DFT results

Within HSE, a Ge DB with three Ge back bonds near the nitrided-GeO$_2$/Ge(001) interface (0.9 Å into the Ge from interface 1) (remark: one site in one model; shallow levels aren't counted) is found to have a stable charge with the Fermi level at the VBM of Ge of 0.00 e and a stable charge with the Fermi level at the CBM of Ge of -1 e.